Simulation summary

With PBEsol, we obtain for RhHf<sub>2</sub> (space group I4/mcm) an electronic density of states near the Fermi level (within about 0.2 eV) of 1.360 states/eV per atom. With PET-MAD-S 1.6 (machine-learned potential), we obtain for Pb2GeSe3 (space group P-3m1) (P-3m1 order with 17% unlike pairs) a ΔE<sub>f</sub> of -0.5 eV per atom. With PBEsol, we obtain for Cu<sub>2</sub>LiNaSe<sub>2</sub> (space group Immm) a cell volume per atom of 25 Å^3/atom. With PET-OMAD-S (machine-learned potential), we obtain for PbGe9 (space group Imm2) (-3% uniaxial strain along [100]) a cell volume per atom of 24 Å^3/atom.